Simulation summary

r2SCAN gives In₅Al₂As₄P₃ (space group R3m) (+6.75% [11̄00]/[0001] shear strain) an energy difference ΔE with respect to the unstrained lattice of 11.41 meV per atom and a shear stress of 2.141 GPa.
r2SCAN gives Mg4SnSe2Te3 (space group R3m) (-2% biaxial strain in the (0001) plane) an energy difference ΔE with respect to the unstrained lattice of 6.692 meV per atom and an avg. in-plane stress (+ = tension) of -2.182 GPa.
r2SCAN predicts that Sn₂O₃ (space group P2₁/c) (biaxially strained by -2.25% in the (001) plane) has an energy difference ΔE with respect to the unstrained lattice of 9.991 meV per atom and an avg. in-plane stress (+ = tension) of -5.163 GPa.
PET-OMat-S (machine-learned potential) predicts that MgHgZn2Te4 (space group P3m1) (-3% biaxial strain in the (0001) plane) has an energy difference ΔE with respect to the unstrained lattice of 14.24 meV per atom and an avg. in-plane stress (+ = tension) of -2.372 GPa.